Formula	System	Functional	Remark	Result
Ge	substitutional Sb impurity, most stable configuration of each charge state	DFT (r2SCAN)	-	ΔV_rel (q = +1, E_F = E_V) 13.2 Å³; relaxation volume ΔV_rel of the +1 charge state, Fermi energy at the conduction band edge 20.6 Å³; dΔE_f/dε for (001) in-plane biaxial strain (positive in tension), q = +1, ε_F = 0 at the VBM -77 meV/%; dE_f/dε (uniaxial stress ∥ [110], tensile ε > 0, q = +1, E_F = E_VBM) -38 meV/%
cleavage of the Si–O bond by the oxygen atom of NH2OH in a SiF3-OSi(OH)3 cluster representing SiO2 in water	3 additional explicit water molecules, 1 M etchant, associative mechanism	ωB97M-V/C-PCM//B3LYP-D4	this method missed its lab check; the change with temperature is unreliable; a lower path may exist	base-10 logarithm of the per-bond Eyring rate in s⁻¹ at 80 °C and an etchant concentration of 1 mol L⁻¹ 6.3
transition structure of the gas-phase HfI4 + SiF(OH)(OSiH3)2 → Hf(OSiF(OSiH3)2)I3 + HI reaction	singlet path; second reactant: a molecular model of a silanol beside a fluoride; surface modeled: silica	ωB97X-D3(BJ)	another of the model's groups binds in the highest saddle, which may lie too low	modulus of the imaginary frequency ω‡ 758 1/cm; additional inter-reactant Hf–O bond distance 2.35 Å; order of the additional hafnium-oxygen bond between the two reacting species from Mayer analysis 0.28; Hirshfeld partial charge summed over the first reactant's atoms 0.07 e
gaseous ZrCp(OH)⁻	quartet, anion of: (cyclopentadienyl)(hydroxo)zirconium	ωB97X-D3(BJ)	a ground state's spin is unsure	Hirshfeld atomic charge of Zr -0.09 e; Hirshfeld partial charge on the cyclopentadienyl (Cp) ligand -0.57 e; total Hirshfeld charge on the hydroxido ligand -0.34 e; Hirshfeld ρ_s(Zr) 2.37; cyclopentadienyl ligand spin population from Hirshfeld analysis 0.59; Hirshfeld spin population of the OH ligand 0.04